| formula | symmetry | system | theory | remark | result |
|---|---|---|---|---|---|
| hexagonal Ti3Sn | - | Pt-for-Sn substitution, dopant: Pt, 8.33% | HSE06 | doubtful: the average over energy may be far from the value at the Fermi level itself, and can even change the other way | average DOS within approximately ±0.4 eV of the Fermi level 0.716 states/eV per atom |
| La2Cu6Al | P-3m1 | - | PET-OMat-S (machine-learned potential) | - | E_form -0.19 eV/atom |
| InSnSb | P6_3mc, hexagonal | - | PBEsol | - | bulk modulus B_0 39 GPa |
| Ta3Mo3C4 | P4mm, tetragonal | - | SG4 | - | computed E_g 0.00 eV |
| Au3Sn4 | C2/m, monoclinic | - | PBEsol | - | θ_D^el 149.6 K |
| beta1-K2UF6 | - | - | PBEsol+U | - | magnetic moment 0.22 μB per atom |
| La5CuBi3 | P63/mcm | - | optB88-vdW | - | average DOS within approximately ±0.4 eV of the Fermi level 0.968 states/eV per atom |
| TiMo8 | C2/m | - | PET-OMat-S (machine-learned potential) | - | volume 15.8 Å^3/atom |
| Y2IrNi | P2_1/m, monoclinic | - | PBEsol | - | average DOS within approximately ±0.2 eV of the Fermi level 0.594 states/eV per atom |
| YSc4In3N8 | C2/m, monoclinic | neutral N monovacancy (next to 1 In and 5 Sc), supercell size: 32 atoms, reference: pure elements | BEEF-vdW | doubtful: it includes the strain energy of another functional's geometry | E_f 2.99 eV |
| Ti2RhGa3 | P6_3/mmc, hexagonal | Ge-for-Ga substitution (11-fold site), on 1 of 18 sublattice sites | r2SCAN | - | average DOS within approximately ±0.4 eV of the Fermi level 0.527 states/eV per atom |
| Al2TaNbO8 | Cm, monoclinic | neutral Al monovacancy (site 1 of 2), supercell size: 36 atoms, reference: pure elements | r2SCAN+rVV10 | doubtful: it includes the strain energy of another functional's geometry | E_f 13.83 eV |